Calculated properties

La3BiO2 in C2/m, monoclinic | r2SCAN+rVV10 | density 6.36 g/cm³ | energy relative to competing phases 127 meV/atom | cohesion energy 5.91 eV/atom | N(E_F) 0.21 per eV per atom
Ba5Ag2Au2 in Cmce, orthorhombic | DFT (r2SCAN) | density 6.42 g/cm³ | energy relative to competing phases 32 meV/atom | cohesion energy 2.98 eV/atom | N(E_F) 0.76 per eV per atom
YMoNF in Pnma, orthorhombic, no spin | DFT (r2SCAN) | density 5.62 g/cm³ | cohesion energy 5.54 eV/atom | N(E_F) 0.247 per eV per atom
Zn8CrTa7O28 in P1, triclinic | DFT (r2SCAN) | density 7.03 g/cm³ | energy relative to competing phases 25 meV/atom | cohesion energy 5.89 eV/atom
ordered In0.9375Al0.0625Sb in Cm, monoclinic | r2SCAN+rVV10 | density 5.59 g/cm³ | energy relative to competing phases 12 meV/atom | cohesion energy 2.93 eV/atom
RbSnTe2 in I4/mcm | DFT (r2SCAN) | density 5.07 g/cm³ | energy relative to competing phases 38 meV/atom | cohesion energy 2.80 eV/atom | N(E_F) 0.29 per eV per atom
MgHg4Se5 in I-4m2 | r2SCAN+rVV10 | density 7.15 g/cm³ | energy relative to competing phases 31 meV/atom | cohesion energy 2.30 eV/atom | N(E_F) 0.00 per eV per atom
Ti4Ta2C5 in C2/m | DFT (r2SCAN) | density 8.09 g/cm³ | energy relative to competing phases -24 meV/atom | cohesion energy 7.55 eV/atom | N(E_F) 0.32 per eV per atom
CuGeAsS in R3m, rhombohedral | r2SCAN+rVV10 | density 5.10 g/cm³ | energy relative to competing phases -18 meV/atom | cohesion energy 3.84 eV/atom | N(E_F) 0.03 per eV per atom
Na2AgAs2 in C2/m, monoclinic | DFT (r2SCAN) | density 4.60 g/cm³ | energy relative to competing phases 30 meV/atom | cohesion energy 2.54 eV/atom | N(E_F) 0.29 per eV per atom
CaPt3As in P4/nmm | DFT (r2SCAN) | density 12.57 g/cm³ | cohesion energy 5.20 eV/atom | N(E_F) 0.56 per eV per atom
PmCd2Sn in P4/mmm, tetragonal | r2SCAN+rVV10 | density 8.33 g/cm³ | energy relative to competing phases -19 meV/atom | N(E_F) 0.31 per eV per atom